Computed values

single zinc adatom at a close-packed step of Rh(100) | DFT-PBEsol | nearest-neighbour distance to Rh at the foot of the step 2.53 Å | Bader atomic charge at the step foot 0.35 e | magnitude of the Hirshfeld spin moment at the step's foot 0.00 μ_B
SiH3SiHSiH3/CoSi2(111) (Si-terminated) with 3.4 EtCp/nm² preadsorbed, supercell area of 1.49 nm² | r²SCAN+rVV10//rev-vdW-DF2 (remark: the same calculation in rev-vdW-DF2 missed its lab check on clean surfaces; an adsorbate has partly split; a bond is so stretched that an adsorbate may be little more than its pieces; an adsorbed state may be short-lived; the layer has a lower arrangement that the search missed; the clean surface was searched harder than the layer; the clean surface's cell may differ in width) | adsorption energy relative to that on the clean surface (positive = destabilized) 2.32 eV
ZnSe (F-43m) with Al on 3.12% of the Zn sites (6.9×10²⁰ cm⁻³), periodic array of neutral dopants, at the undoped r2SCAN lattice, no spin-orbit coupling | HSE06 on r²SCAN geometries (remark: this method missed its lab check) | theoretical band-gap change ΔEg for jellium electron doping of the pure host to the same carrier concentration -0.075 eV
bare monoclinic HfO2(001), F atom (bonded to B, and to Hf of the surface; F-B 1.45 Å, F-surface Hf 2.29 Å) of intact adsorbed BF3, coverage 0.95 per nm² | PBEsol ΔSCF on r²SCAN+rVV10 geometries (remark: not checked against measurements; the surface is metastable, as it has a lower form; partly dissociated, with a bond stretched by over 18%; at best metastable, as a reacted form is lower; a bond of the surface opens) | F 1s XPS chemical shift referenced to the F atom bonded to B in the free BF3 molecule -2.64 eV
wurtzite AlN [P63mc], Hf on Al's site next to Li on Al's site, charge +1, spin 1, about Cs symmetry, nucleus: N with 2 Al at 1.85 Å, 1 Li at 1.98 Å and 1 Hf at 1.99 Å, 3.22 Å from the atom with the most spin | DFT-HSE06 | p-orbital spin population in the atom's PAW sphere 0.044 electrons
Ge(100)-(2×1) with one OH and one H per dimer, all OH on the same side of the dimer row, reaction O-H* + TiCl4 → O-TiCl3* + HCl (first ligand exchange), 1.28 nm² supercell | rev-vdW-DF2//r²SCAN+rVV10 (remark: not checked against measurements) | adsorption energy before reaction, E(adsorbed) − E(separated) -1.04 eV | reaction energy ΔE, separated reactants → separated products -0.45 eV | energy change from separated reactants to products still adsorbed on the surface -0.70 eV | E_des (product) 0.26 eV
Ni(111) substrate under thermal ALD of Ni (Ni(dmap)2 dose, then O2, then CH3OH), doses: 10 Pa for 2 s then 100 Pa for 10 s then 100 Pa for 10 s, with 5 s purges, dmap: 1-dimethylamino-2-propoxide | a mean-field microkinetic model on optB88-vdW//rev-vdW-DF2 (worse than guessing on published processes) (remark: this model missed its lab check; the model has no sink for the precursor's carbon, so any that stays limits growth; saturation is unsure, as dense layers rebuild the surface) | minimum temperature of the ALD window, scanned from 50 to 400 °C 175 °C
first transition state in the aqueous cleavage of the Si-O bond of Si(OH)3-OCH3 (a cluster model of deposited SiO2) by H3PO4, 3 further explicit waters, etchant at 1 mol/L, associative path; at this point: Si-O forms | B3LYP-D4/C-PCM | r(Si–O_leaving) 1.684 Å | magnitude of the imaginary frequency ν‡ 123 cm^-1 | interatomic distance r(Si-O) for the developing bond 2.171 Å | ∠(incoming group···central atom–leaving group) 83 °
tungsten silicide WSi2 [I4/mmm], freestanding 3.12-nm-thick (001)-oriented thin film, slab of 24 atomic planes cleaved to leave Si 1.29 Å above the underlying W plane on each face, conduction along [110] at 300 K | PBEsol + non-self-consistent spin-orbit coupling on rescaled r²SCAN geometries (remark: not checked against measurements) | ballistic Landauer conductance per unit width at μ − EF = -0.2 eV 10.3 G₀/nm | ballistic Landauer conductance per unit width at μ − EF = -0.1 eV 7.70 G₀/nm | ballistic Landauer conductance per unit width at μ − EF = +0.1 eV 9.77 G₀/nm | ballistic Landauer conductance per unit width at μ − EF = +0.2 eV 11.2 G₀/nm
Ru(chd)(CO)3 adsorbed on Ru/Si-terminated CsCl-type RuSi(110) precovered with 12.9 Si per nm², 1.7 nm² cell, chd: 1,3-cyclohexadiene | r²SCAN+rVV10//rev-vdW-DF2 (remark: the same calculation in rev-vdW-DF2 missed its lab check on clean surfaces; the clean surface was searched harder than the layer; it binds differently on the clean surface) | adsorption energy relative to that on the clean surface (positive = destabilized) 1.23 eV
sapphire (Al2O3), defect pair of substitutional Y on the Al site and substitutional Ga on the Al site, charge +1, spin 1/2, about C1 symmetry, nucleus: Al with 6 O at 1.83 to 1.95 Å, 1.93 Å from the atom with the most spin | DD-PBE0 on HSE06 geometries | ²⁷Al quadrupolar coupling constant 3.54 MHz | net unpaired spin inside the atomic Voronoi polyhedron -0.004 electrons
Mg/Nb co-substituted Pca2₁ HfO2 (Mg on 6.25% of cation sites, Nb on 12.5% of cation sites), no applied stress, one SQS realization with cell contents Hf26Nb4Mg2O64 | r²SCAN+rVV10 | average transverse effective charge Z*T of Nb 6.12 e | average transverse effective charge Z*T of Hf 5.24 e | average transverse effective charge Z*T of Mg 2.39 e | average transverse effective charge Z*T of O -2.59 e
gaseous AlMe3, name: trimethylaluminium (TMA) | binary-encounter-Bethe (BEB) theory on G0W0 levels//ωB97X-D3(BJ) (remark: not checked against measurements) | electron impact energy at maximum σ_ion 66 eV
zinc-blende ZnS [F-43m], Nb on Zn's site | DFT-r2SCAN (remark: the spin is unsure) | on-site magnetic moment of Nb in the 0 charge state, integrated over the PAW sphere 1.85 μ_B
short-circuited Ta(110)/HfO2(001)/Ta(110) capacitor with a polar Pca2_1 film, ferroelectric thickness 8 cation layers, mismatch strain applied to the bcc Ta metal, abrupt junctions, one domain, P referred to centrosymmetric cubic fluorite | r²SCAN+rVV10 (remark: this method missed its lab check; includes any change in the interface's bonding) | ΔφBn on switching P from pointing toward the electrode to pointing away from it -0.69 eV | effective interfacial screening length -0.050 Å
4H-SiC [P63mc], As on Si's site next to Ti on Si's site, in its lowest form at each charge | DFT-HSE06 (remark: not checked against measurements) | P_min (q = 0), lowest principal value of the elastic dipole tensor Pij (P > 0 for expansion) 9.0 eV | middle principal value of the elastic dipole tensor Pij at q = 0 (positive = expands the crystal) 14.0 eV | largest eigenvalue of the defect force-dipole tensor at charge 0 (positive when the defect expands the lattice) 16.4 eV
α-cristobalite SiO2(101) with 4.9 single silanols per nm², band of the Si-O stretch of OH bonded to Si (mixed with the motion of the slab's own bonds; the lower in wavenumber of 2 such; one mode per cell) at the reacting site after the step O-Ru(C5H5)* + H2O → O-Ru(OH)* + CpH (earlier: RuCp2 binds at O-H and loses Cp as CpH), 1.6 nm² cell | rev-vdW-DF2 (remark: the product may have lower forms) | d_avg of the bonds involved in the stretching mode 1.643 Å
single yttrium adatom on the bare NiSi(010) surface indexed in the Pnma setting with b as the smallest lattice parameter | r²SCAN+rVV10 (remark: this method missed its lab check on barriers; the adatom is metastable, as it's lower once it enters or rearranges the surface; it may sink or react before it hops; the thin slab distorts; the surface is metastable, as it has a lower form) | lowest hopping diffusion barrier 1.422 eV
clean GaAs(110) surface, As atom (bonded to 3 H, and to Ga of the surface) of intact adsorbed AsH3, adsorbed at an areal density of 0.74/nm² | HSE06 ΔSCF on r²SCAN+rVV10 geometries (remark: not checked against measurements) | EB(As 3d5/2) − EB(As 3d5/2 of As bonded to 3 H in gas-phase AsH3) -0.78 eV
amorphous InGaO_x (In/Ga = 3/1), O atom (bonded to 2 In and 1 Ga; 2.65 Å from the defect) at interstitial H (charge +1; as a hydroxyl; nearest metals Ga at 2.2 Å, In at 2.6 Å, In at 3.0 Å, Ga at 3.1 Å and In at 3.2 Å) | HSE06 on r²SCAN geometries (remark: such values missed their lab check; a learned potential made the glass) | oxygen-17 quadrupolar coupling C_Q 4.57 MHz
amorphous InGaO_x (In/Ga = 2/1), O atom (bonded to 3 In and 1 Ga; 3.12 Å from the defect) at an O vacancy (charge 0; the missing O was bonded to 2 In and 1 Ga; nearest metals Ga at 1.6 Å, In at 2.0 Å, In at 2.6 Å, In at 3.1 Å and In at 3.4 Å) | LAK on r²SCAN geometries (remark: such values missed their lab check; a learned potential made the glass) | oxygen-17 quadrupolar coupling C_Q 2.98 MHz
monoclinic ZrO2 [P2_1/c], substitutional Ir on the Zr site, charge -2, spin 1/2, about C1 symmetry, nucleus: Ir with 4 O at 1.93 to 2.07 Å and 1 Zr at 2.83 Å, part of the defect and with the most spin | r²SCAN on HSE06 geometries (remark: this charge is never the stable one) | net unpaired spin inside the atomic Voronoi polyhedron 0.804 electrons
ordered In0.25Al0.75As [P-43m], Cu interstitial defect, ordered alloy | r²SCAN with HSE06 band edges (remark: a lower state may be missing; a charge may not be stable; such peaks were too low in GaN) | vertical emission energy for radiative hole capture by the 0 state 1.50 eV
bare rutile GeO2(110), ordered monolayer of the carboxylic acid C7H6O2 (R-COOH → RCOO* + H*, R = phenyl, H* on a surface anion), 3.74 molecules per nm², 2 per cell | optB88-vdW on rev-vdW-DF2 geometries (remark: not checked against measurements; sensitive to the slab's thickness) | reaction energy per molecule relative to the uncoated surface and gas-phase molecules (negative = favorable) -2.35 eV
reaction [Cd(C4H5O6)(H2O)6]⁺ ⇌ [Cd(C4H4O6)(H2O)5] + H2O + H⁺ in aqueous solution, ligand, in any protonation state: L-tartrate | r²SCAN-D4/SMD//B3LYP-D4 with no outer waters and a literature proton hydration energy (remark: the same calculation in ωB97M-V/SMD missed its lab check; the method's mean absolute error on like measurements is 4.0 log units) | negative base-10 logarithm of the acid dissociation constant at 25 °C 0.6
pre-abstraction complex for In(CH3)3 + Br → In(CH2)(CH3)2 + HBr (gas phase), calculated as a doublet | PW6B95-D3(BJ)//ωB97X-D3(BJ) (remark: not checked against measurements) | enthalpy relative to the separated reactants at 298 K -132.1 kJ mol⁻¹
Al(C2H5)F* → AlF* + C2H5* on Al/Ru-terminated RuAl(110) | r²SCAN+rVV10//rev-vdW-DF2 (remark: the same calculation in rev-vdW-DF2 missed its lab check; the slab's lower magnetic state isn't used) | ETS − EIS, with the adsorbed reactant as initial state 0.10 eV
pristine β-Ga2O3(010), band of the rock of CH3 bonded to Si (the highest in wavenumber of 3 such; 3 modes per cell) at the reacting site after the step SiMe3(NMe2) → SiMe3* + NMe2*, 1.4 nm² surface cell | rev-vdW-DF2 (remark: such values missed their lab check in r2SCAN+rVV10; the product may have lower forms) | intensity-weighted average harmonic wavenumber 830 cm^-1
amorphous 5:1:6 indium-gallium-zinc oxide, O atom (bonded to 1 In and 3 Zn; 2.53 Å from the defect) at an O vacancy (charge +2; the missing O was bonded to 2 In and 2 Zn; nearest metals Zn at 2.1 Å, In at 2.2 Å, In at 2.3 Å, Zn at 2.4 Å and Zn at 3.2 Å) | DFT-r2SCAN (remark: not checked against measurements; a learned potential made the glass; without the cell's charged background, about 0.2 eV higher per unit of positive charge; with the core hole its sign may differ) | O 1s binding energy shift without final-state effects, relative to the O average in the defect-free film 0.17 eV | initial-state O 1s core-level binding energy shift relative to the same atom in the defect-free structure 0.32 eV
diamond cubic Si, defect pair of a N interstitial defect and a substitutional Se atom, lowest-energy structure taken separately for each charge | DFT-HSE06 | relaxation volume in charge state +1 with the Fermi level at the valence band maximum 14.9 Å3 | relaxation volume at charge +1, Fermi level at the bottom of the conduction band 12.0 Å3 | minimum dE_f/dε over defect orientations for biaxial tensile strain in the (001) plane, q = +1, EF at the VBM -150 meV/% | biaxial strain coefficient of the defect formation energy ((001) plane, tensile positive), highest value over all orientations, charge state +1, Fermi energy at the valence-band edge -44 meV/% | rate of change of the formation energy with uniaxial-stress tensile strain along [110], q = +1, Fermi energy at the valence band edge, lowest value over orientations -135 meV/% | max ∂E_form/∂ε for [110] uniaxial stress, tension positive, maximum taken over orientations, charge state q = +1, εF = VBM 9 meV/%
vacancy-compensated La-doped Pca2₁ ZrO2, La on 6.25% of cation sites and vacancies on 1.56% of O sites, lattice-matched to the polar phase's (001) plane under -2% biaxial strain, own minimum-energy orientation, cation disorder from a single Zr30La2O63 SQS | DFT-r2SCAN (remark: not checked against measurements) | smallest pseudocubic lattice constant 4.997 Å | pseudocubic lattice parameter bpc, with apc ≤ bpc ≤ cpc 5.211 Å | longest pseudocubic lattice parameter 5.338 Å
amorphous HfO2 on amorphous InGaZnO4, O atom (bonded to 2 Zn at 1.87 to 1.92 Å and 1 In at 2.03 Å; 2.5 Å from the defect's centre; 0.4 Å into the amorphous InGaZnO4 from the interface) at an O vacancy (charge +2; 2.4 Å into the amorphous InGaZnO4 from the interface) in a stack | PBEsol ΔSCF on HSE06 geometries (remark: atoms' shifts narrowly missed their lab check; one small model of the interface; includes a wider rearrangement of the stack; atoms move off their sites) | O 1s core-level shift (CLS) referenced to the same atom in the defect-free cell 0.70 eV | contribution of initial-state effects to the oxygen 1s XPS shift compared with the same atom without the defect 0.75 eV | O 1s chemical shift due to final-state effects, relative to the same atom in the defect-free system -0.05 eV